| Crystal | Symmetry | Case | Method | Result | observed |
|---|---|---|---|---|---|
| Li2In2GeS6 | Cc | on the r2SCAN structure | G0W0 from r2SCAN, plus r2SCAN's shift by spin-orbit coupling | calculated electronic band gap 3.77 eV | band gap = 3.45 eV |
| As2O5 | P212121 | - | RPBE | formation energy per atom -0.88 eV/atom | formation enthalpy = -924.9 kJ/mol (orthorhombic, 298.15 K) |